ordered HfSi0.5Ge0.5O4 in I-4m2 was studied in MN15 (remark: doubtful: it includes the strain energy of another functional's geometry), where its excess enthalpy over a mechanical mixture of I41/amd HfSiO4 and I41/amd HfGeO4 equals 6.796 meV atom⁻¹.